Calculated properties

PBEsol gives the (111) surface of NdPt3 in Pm-3m (4.7 Å film) a magnetic moment per atom of 0.71 μB per atom.
r²SCAN predicts that AsPTa$_{2}$ in Imm2 has a density of states within about 0.2 eV of the Fermi energy of 0.122 states/eV per atom.
PBEsol predicts that the point defect Vac$_\text{Al}^{×}$ in Al$_{2}$Ru in Fddd (in the aluminum-rich limit, using a cell of 24 atoms) has a defect formation energy of 3.42 eV.
PBEsol predicts that a sheet of Pb$_{3}$S$_{2}$Se$_{2}$Sn (remark: doubtful) has an electron affinity (EA) of 3.28 eV.
r²SCAN predicts that the point defect Vac$_\text{W}^{×}$ in MnP-type tungsten monophosphide (in the phosphorus-rich limit, using a cell of 32 atoms) (remark: doubtful: it includes the strain energy of another functional's geometry) has a defect formation energy of 0.23 eV.
MACE-MPA-0 (machine-learned potential) gives orthorhombic Cd3SSeTe in #44 a lowest zone-center optical phonon frequency (negative if imaginary) of 35.04 1/cm.
PBE predicts that the (101) surface of manganese distannide in I4/mcm (slab thickness = 6.2 Å) (remark: doubtful: it includes the strain energy of another functional's geometry) has a surface formation energy of 0.63 J/m2.
PET-OMat-S (machine-learned potential) gives a neutral Ga vacancy in YGa2 in P6/mmm (24-atom cell, Y-rich) a defect formation energy of 0.51 eV.
vdW-DF-cx predicts that the (001) surface of GeSiO4 in P21/c (7.1 Å film) has a calculated direct band gap of 2.915 eV.
PBE+D3(BJ) gives a sheet of molybdenum sulfoselenide in C2/m (layer count 1) an electron affinity (EA) of 3.89 eV.
PBE+D4 predicts that a neutral Al vacancy (site 3 of 3) in Al2O3 in R-3 (40-atom cell, Al-rich) (remark: doubtful: it includes the strain energy of another functional's geometry) has a defect formation energy of 11.13 eV.
LDA predicts that a sheet of SbScTe$_{3}$ in P2/m (3-layer) has an electron affinity (EA) of 5.16 eV.
r²SCAN predicts that AlN$_{4}$ScY$_{2}$ in P2/m has a V/N of 12.3 Å^3/atom.
WC gives C substituting for N (next to 1 Ti and 5 Zr) in Zr2Ti3N5 in I4/mmm (20% C) a density of states within about 0.4 eV of the Fermi energy of 0.394 states/eV per atom.
r²SCAN predicts that the (110) surface of CN$_{3}$Ti$_{4}$ in P4/mmm (slab thickness = 6.3 Å) (remark: doubtful: it includes the strain energy of another functional's geometry) has a surface formation energy of 1.47 J/m2.
PBE+D3(BJ) predicts that the (010) surface of MgGeP2 in Pna21 (8.2 Å film) has an ionization potential (IP) of 5.31 eV.
rev-vdW-DF2 predicts that a sheet of SSe$_{3}$Ta$_{2}$ in Pm (layer count 1) (remark: doubtful: it includes the strain energy of another functional's geometry) has an enthalpy of formation of -0.85 eV per atom.
LDA predicts that the point defect Si$_\text{P}$ in zinc germanium diphosphide in P$\bar{4}$m2 (substituted fraction x = 1/16) has a substitutional energy of 1.25 eV.
PET-OMat-S+D3(BJ) (machine-learned potential) gives a sheet of HfSnS2Se2 in Pm (2 layers) a cleaving energy of 0.36 J/m2.
PET-OMat-S (machine-learned potential) predicts that the (11$\bar{2}$0) surface of AgNi in P$\bar{6}$m2 (slab thickness = 5.4 Å) has a surface formation energy of 1.17 J/m2.
PBE gives the (010) surface of In3Ga2As5 in Cm (4.2 Å film) a surface formation energy of 0.37 J/m2.
PBE predicts that the (110) surface of zinc-blende gallium mononitride (slab thickness = 9.5 Å) (remark: doubtful: it includes the strain energy of another functional's geometry) has a surface formation energy of 1.88 J/m2.
PBE predicts that iron monosilicide in P6$_{3}$/mmc has a density of states within about 0.2 eV of the Fermi energy of 0.739 states/eV per atom, an avg. Fermi velocity v$_{F}$ of 3.702 10⁵ m/s and a maximum site-projected spin moment of 0.880 μ_B.
PBEsol gives Ni$_{4}$Rh in Immm a magnetic moment per atom of 0.66 μB per atom.